{"formula": "Sn₃VSe₈", "sg": "P2/m", "xc": "HSE06+D3(BJ)", "remark": "doubtful: it relaxed to a cell whose proportions differ from the given one's by over 8%", "electronic density of states near the Fermi level (within about 0.4 eV) [states/eV per atom]": 0.265, "spin polarization P close to the Fermi level [%]": 25.19, "largest local magnetic moment (spin contribution) [μ_B]": 1.868}
{"formula": "YAlGa", "sg": "P-6m2", "xc": "LDA", "remark": "doubtful: it relaxed to a cell whose proportions differ from the given one's by over 8%", "E_form [eV atom⁻¹]": -0.65}